DFT results

| compound | functional | remark | valence offset (film less substrate) [eV] | conduction offset (film less substrate) [eV] | observed |
|---|---|---|---|---|---|
| cubic copper tantalum sulfide (110) on top of cubic strontium titanate (110), lattice match 2 | r²SCAN+rVV10 with HSE06 band edges | - | 2.22 | 1.73 | - |
| rhombohedral barium hexafluorostannate (101̄0) on top of monoclinic HZO(001) [ferroelectric hafnia (100)] | r²SCAN+rVV10 with HSE06 band edges | - | -3.32 | -1.29 | - |
| orthorhombic K₂PtS₂(001) on top of rhombohedral barium hexafluorotitanate (101̄0) | r²SCAN+rVV10 with HSE06 band edges | - | 5.55 | 1.32 | - |
| zircon-type terbium arsenate (110) on top of orthorhombic InGaN₂(100) [wurtzite (11-20)] | r²SCAN+rVV10 with HSE06 band edges | 4f levels left out | -2.22 | 2.18 | - |
| rhombohedral sodium lutetium sulfide (0001) on top of orthorhombic Ag₂GeS₃(010) | r²SCAN+rVV10 with HSE06 band edges | - | -0.524 | 1.10 | - |
| cubic cesium chloride (110) on top of half-Heusler ThNiSn(110) | r²SCAN+rVV10 with HSE06 band edges | - | -5.22 | 1.14 | - |
| monoclinic zirconium triselenide (001) on top of tetragonal zinc germanium phosphide (110) | r²SCAN+rVV10 with HSE06 band edges | - | -0.522 | -1.44 | - |
| tetragonal Ba₄Sb₂O(001) on top of tetragonal zinc tin arsenide (100) | r²SCAN+rVV10 with HSE06 band edges | - | 0.288 | 0.600 | - |
| titanium dioxide (112) [I4₁/amd] on top of tetragonal Ba₄Sb₂O(001) | r²SCAN+rVV10 with HSE06 band edges | - | -3.78 | -1.15 | - |
| rhombohedral MgPdF₆(112̄0) on top of tetragonal germanium dioxide (100) | r²SCAN+rVV10 with HSE06 band edges | - | -1.98 | -1.50 | - |
| rhombohedral MgAl₂Se₄(0001) on top of cubic germanium(111) | r²SCAN+rVV10 with HSE06 band edges | - | -0.925 | 0.363 | - |
| orthorhombic potassium cuprate(III) (010) on top of cubic silicon(111), lattice match 2 | r²SCAN+rVV10 with HSE06 band edges | - | -0.812 | 1.01 | - |
| I41/amd GdVO4(110) on Pnma BaCO3(100) | r²SCAN+rVV10 with HSE06 band edges | 4f levels left out | -0.604 | -2.41 | - |
| F-43m VFeSb(100) on Fm-3m PbS(100) | r²SCAN+rVV10 with HSE06 band edges | - | -0.00579 | 0.996 | - |
| post-perovskite CaPtO₃(110) on top of t-ZrO₂(100) | r²SCAN+rVV10 with HSE06 band edges | - | 1.55 | -1.04 | - |
| rhombohedral NaInS₂(101̄4) on top of rhombohedral antimony triiodide (011̄2) | r²SCAN+rVV10 with HSE06 band edges | - | -0.408 | 0.207 | - |
| tetragonal neodymium oxybromide (001) on top of cubic germanium(100) | r²SCAN+rVV10 with HSE06 band edges | 4f levels left out | -2.46 | 2.36 | - |
| cubic rubidium fluoride (100) on top of tetragonal copper indium diselenide (110) | r²SCAN+rVV10 with HSE06 band edges | - | -3.41 | 3.59 | - |
| P4/nmm LaCuOSe(100) on Fm-3m GeTe(100), fit 2 | r²SCAN+rVV10 with HSE06 band edges | - | -0.426 | 1.92 | - |
| hexagonal lead iodide (0001) [4H polytype] on top of cubic barium stannate (110) | r²SCAN+rVV10 with HSE06 band edges | - | 2.08 | 1.70 | - |
| double perovskite tricalcium tungstate (101̄) on top of tetragonal AlGaAs₂(100) [zincblende (110)] | r²SCAN+rVV10 with HSE06 band edges | - | -3.46 | -0.586 | - |
| P21/c LaTaO4(001) on Pnma LaGaO3(001), fit 4 | r²SCAN+rVV10 with HSE06 band edges | - | 0.242 | -0.264 | - |
| trigonal Ag₂BaS₂(101̄1) on top of tetragonal cadmium silicon arsenide (110) | r²SCAN+rVV10 with HSE06 band edges | - | -0.332 | 0.201 | - |
| ferroelectric orthorhombic hafnium oxide (210) on top of rhombohedral magnesium titanate (011̄2), lattice match 2 | r²SCAN+rVV10 with HSE06 band edges | - | 0.356 | 1.13 | - |
| cubic perovskite potassium tantalate (100) on top of cubic silicon(110), lattice match 2 | r²SCAN+rVV10 with HSE06 band edges | - | -2.87 | -0.553 | - |
| F-43m GaSb(110) on Cmcm CaPtO3(110) | r²SCAN+rVV10 with HSE06 band edges | - | 0.989 | -1.51 | - |
| cubic barium magnesium tungstate (100) on top of cubic barium oxide (100) | r²SCAN+rVV10 with HSE06 band edges | - | -0.758 | 0.305 | - |
| orthorhombic LiC(101) on top of hexagonal tungsten diselenide (0001) | r²SCAN+rVV10 with HSE06 band edges | - | -1.38 | 1.85 | - |
| tetragonal Ca₄As₂O(001) on top of rhombohedral Ca₂AsI(0001), lattice match 2 | r²SCAN+rVV10 with HSE06 band edges | - | 1.39 | 1.14 | - |
| trigonal silicon nitride (101̄0) on top of cubic gallium nitride (110) | r²SCAN+rVV10 with HSE06 band edges | - | -0.445 | 2.69 | the interface of GaN with Si3N4: valence band offset = 0.6 eV (Si3N4's edge is the higher, MBE film, in situ XPS); the interface of GaN with Si3N4 (amorphous): conduction band offset = 2.3 eV (Si3N4's edge is the higher, approximate, nominal SiN, LPCVD film) |
| Pa-3 MgTe2(110) on P-4m2 Ga2AsP(100) [zincblende (110)] | r²SCAN+rVV10 with HSE06 band edges | - | -0.292 | -0.309 | - |
| monoclinic Bi₂In₄S₉(001) on top of cubic silicon(110), lattice match 2 | r²SCAN+rVV10 with HSE06 band edges | - | -1.02 | 0.172 | - |